Calculated properties

* Al7P6As (space group Cm), neutral Al vacancy defect (Vac_Al) (site 3 of 7), 42-atom cell, from the pure elements: r²SCAN+rVV10 (remark: doubtful: it includes the strain energy of another functional's geometry) formation energy E_f 5.66 eV
* ordered InP0.8As0.2 (space group Cm), neutral In vacancy defect (Vac_In) (site 5 of 5), 30-atom cell, from the pure elements: SevenNet-l3i5 (machine-learned potential) formation energy E_f 2.76 eV